DFT results

compound & symmetry & system & method & net magnetic moment μ [μB/atom] \\
\hline
CoNi5 & P4/mmm & +1.5% biaxial strain in the (001) plane & r2SCAN meta-GGA & 0.9 \\